Simulation summary

Crystal; Symmetry; Functional; Solar absorptance αs (flat surface) [%]; Plasmonic quality factor −ε1/ε2 at 633 nm; Spectral reflectance at 633 nm [%]
HfMoSi; P4/nmm; DFT (r2SCAN); 40; 0.03; 61